Simulation summary

- alpha-ThSi2-type LaGe₂ (No. 141): r2SCAN mass per unit volume 6.52 g cm⁻³, formation energy ΔEcp relative to the most competing phases 13 meV per atom, cohesive energy (E_coh) 4.64 eV/atom, density of states at the Fermi level 0.39 per eV per atom; vs measured: density = 7.059 g/cm³ (α-ThSi2 type, pycnometric)
- F6 Nb1 Zr1 (No. 225): r2SCAN mass per unit volume 3.32 g cm⁻³, formation energy ΔEcp relative to the most competing phases 211 meV per atom, cohesive energy (E_coh) 5.55 eV/atom
- Al4 Te9 Tl2 (No. 12): r2SCAN+rVV10 mass per unit volume 5.82 g cm⁻³, formation energy ΔEcp relative to the most competing phases 14 meV per atom, cohesive energy (E_coh) 3.27 eV/atom
- Cd4 Gd1 Li4 (No. 139): r2SCAN mass per unit volume 5.88 g cm⁻³, formation energy ΔEcp relative to the most competing phases 24 meV per atom, cohesive energy (E_coh) 1.86 eV/atom, density of states at the Fermi level 0.48 per eV per atom
- F3 Pb1 Tl1 (No. 129): r2SCAN+rVV10 mass per unit volume 8.91 g cm⁻³, cohesive energy (E_coh) 3.91 eV/atom
- PdCl2 (P21/c): PBE mass per unit volume 3.44 g cm⁻³, formation energy ΔEcp relative to the most competing phases 8 meV per atom, cohesive energy (E_coh) 2.72 eV/atom; vs measured: PdCl2 (phase not stated): cohesive energy = 2.83 eV per atom (heats of formation); PdCl2 (rhombic, Pnnm): density = 4 g/cm³
- Ba1 Ca1 Te2 (No. 166): PBE mass per unit volume 4.72 g cm⁻³, formation energy ΔEcp relative to the most competing phases 23 meV per atom, cohesive energy (E_coh) 3.87 eV/atom
- RbAg2NbS4 (C2/m): r2SCAN mass per unit volume 3.99 g cm⁻³, formation energy ΔEcp relative to the most competing phases 43 meV per atom, cohesive energy (E_coh) 3.93 eV/atom